First-principles data

TiAgNiAl (P4mm, tetragonal)
functional: PBE
remark: doubtful
net magnetization: 0.19 μB per atom